Calculated properties

According to HSE06, monoclinic HoK₃La₂Te₆ in C2/m, no. 12 (remark: 4f levels left out) has a calculated band gap of 2.12 eV.
At the HSE06 level, monoclinic As₄Ca₃Ni₃O₁₆ in P2₁/c, no. 14 shows a calculated band gap of 3.83 eV.
According to HSE06, triclinic CaCoO₈P₂Sr in P1̄, no. 2 has a calculated band gap of 4.80 eV.
According to HSE06, tetragonal AcNbO₄ in I4₁/a, no. 88 has a calculated band gap of 6.05 eV.
According to r²SCAN+rVV10, rhombohedral CsPd₂S₃ in R3̄m, no. 166 has a calculated band gap of 1.16 eV.
According to r²SCAN+U, CuMn2O6 in P-31m has a calculated band gap of 0.00 eV.
At the HSE06 level, orthorhombic NiPaRbS₃ in Cmcm, no. 63 shows a calculated band gap of 1.52 eV.
According to r2SCAN, Hf4CoC2 in Cmcm has a calculated band gap of 0.00 eV.
At the HSE06 level, tetragonal Cu₂O₂STeY₂ in P4mm, no. 99 shows a calculated band gap of 1.92 eV.
According to HSE06, monoclinic gadolinium pyrosilicate in P2₁/c, no. 14 has a calculated band gap of 6.44 eV.
At the HSE06 level, rhombohedral AgAtBa₂O₆ in R3̄, no. 148 shows a calculated band gap of 0.00 eV.
At the HSE06 level, SrReO2N in Pmma shows a calculated band gap of 0.00 eV.
According to r²SCAN+U+rVV10, Na2Mn2(C2O4)(SO3)2·2H2O in C2/c has a calculated band gap of 2.53 eV.
At the r2SCAN level, Ti2FeCu in P4/mmm shows a calculated band gap of 0.00 eV.
At the HSE06 level, CaCoIrSi2 in I-4m2 shows a calculated band gap of 0.00 eV.
According to r2SCAN, orthorhombic Ni₃Sc₂Zr in Cmmm, no. 65 has a calculated band gap of 0.00 eV.
According to HSE06, tetragonal CuPdRh in P4/nmm, no. 129 has a calculated band gap of 0.00 eV.
At the r²SCAN+rVV10 level, monoclinic AgBr₄Na in P2₁/c, no. 14 shows a calculated band gap of 0.55 eV.
At the HSE06 level, HgSb2Se2Cl2 in C2/m shows a calculated band gap of 1.03 eV.
At the r2SCAN level, rhombohedral MgMnO₆Tl₂ in R3, no. 146 shows a calculated band gap of 1.51 eV.
According to HSE06, monoclinic Co₄InO₈ in Cm, no. 8 has a calculated band gap of 1.99 eV.
According to HSE06, monoclinic C₁₄H₁₂Cl₂N₂ in P2₁/c, no. 14 has a calculated band gap of 2.93 eV.
According to HSE06, orthorhombic Ba₆Rh₂Se in Pnnm, no. 58 has a calculated band gap of 0.00 eV.
According to r2SCAN, monoclinic PtSe₅Y₆ in C2/m, no. 12 has a calculated band gap of 0.00 eV.